Simulation summary

HSE06 on r2SCAN geometries predicts that an In atom (neighbours O at 2.05, 2.11, 2.15 and 2.17 Å; nearest metal Ga at 3.38 Å; 2.2 Å from the defect) at an O vacancy (charge +1; the missing O was bonded to 2 In and 1 Ga; nearest metals Ga at 1.8 Å, In at 2.2 Å, In at 2.2 Å, Ga at 3.3 Å and Ga at 3.5 Å) in amorphous In-Ga-Zn oxide (In:Ga:Zn = 1:1:2) (remark: a learned potential made the glass; it may ionize in a larger cell; this form is never the stable one in HSE06) has a s-projected atomic spin population (PAW sphere) of 0.017 electrons, a p-projected spin density integrated over the atomic PAW sphere of 0.002 electrons and an atomic d spin population ρd within the PAW radius of 0.002 electrons.